Calculated properties

Task: estimate the r2SCAN+rVV10 with HSE06 band edges result for P4/nmm LaOBr(001) on I4/mmm Sr4P2O(001).
Answer: valence band discontinuity ΔE_v (positive if higher in the film) -3.84 eV and conduction band discontinuity ΔE_c (positive if higher in the film) -0.720 eV

Q: What does r2SCAN+rVV10 with HSE06 band edges give for I-42d ZnSnAs2(100) with a Fm-3m CsF(100) overlayer?
A: The valence band discontinuity ΔE_v (positive if higher in the film) is -4.78 eV and the conduction band discontinuity ΔE_c (positive if higher in the film) is 1.92 eV.